Simulation summary

Sb4Se3Te3, nanosheet
functional: GGA-PBE
remark: doubtful
hole effective mass (harmonic mean over directions): 0.992 m_e

Ta2O5 (space group #65), uniaxial strain ε = +1.6% along [100]
functional: GLLB-SC
hole effective mass (harmonic mean over directions): 2.649 m_e

Mg2GeSiO6 (space group #9)
functional: GGA-PBEsol
hole effective mass (harmonic mean over directions): 3.698 m_e

YTaO4 (space group #115)
functional: PW91
remark: doubtful
hole effective mass (harmonic mean over directions): 1.362 m_e

KLiTa2O6 (space group #146), uniaxial strain ε = +1% along [0001]
functional: GGA-PBE
remark: doubtful
hole effective mass (harmonic mean over directions): 1.847 m_e

NaLaTi2O6 (space group #25), at 7.5 GPa
functional: r²SCAN
remark: doubtful
hole effective mass (harmonic mean over directions): 1.180 m_e

Ba3ZrTi2O9 (space group #38)
functional: TPSS
remark: doubtful
hole effective mass (harmonic mean over directions): 1.424 m_e

RbNa3O2 (space group P-3m1), on the lattice of RbAg3O2
functional: r2SCAN+D3(BJ)
hole effective mass (harmonic mean over directions): 1.159 m_e

ScGaP2O8 (space group #81), under biaxial strain of -1% in the (001) plane
functional: GGA-PBE
remark: doubtful
hole effective mass (harmonic mean over directions): 6.155 m_e

Ca3ZrSn2O9 (space group #65), at the lattice parameters of Pb3ZrSn2O9
functional: r²SCAN
remark: doubtful
hole effective mass (harmonic mean over directions): 1.240 m_e

Sc2Ge2Se5 (space group #164)
functional: LDA (VWN)
hole effective mass (harmonic mean over directions): 0.819 m_e

MgZn2Te3 (space group #44), under biaxial strain of +3% in the (001) plane
functional: mBJ
hole effective mass (harmonic mean over directions): 0.389 m_e

SrMgFeH6 (space group F-43m)
functional: r²SCAN
remark: doubtful
hole effective mass (harmonic mean over directions): 8.049 m_e

Al2PAs (space group #160)
functional: GGA-PBEsol
hole effective mass (harmonic mean over directions): 0.277 m_e
isotropic shear modulus μ (Hill approximation): 42.50 GPa
Hill-averaged Young's modulus: 108.2 GPa
C11: 144.2 GPa
C12: 51.21 GPa

SnGeTi2O8 (space group #47), uniaxial strain ε = +0.8% along [001]
functional: GGA-PBEsol
hole effective mass (harmonic mean over directions): 1.683 m_e
E_strain: 0.859 meV atom⁻¹
uniaxial stress (+ tensile, − compressive): 3.123 GPa

HfZrSn2O8 (space group #3)
functional: GGA-PBEsol
remark: doubtful
hole effective mass (harmonic mean over directions): 2.355 m_e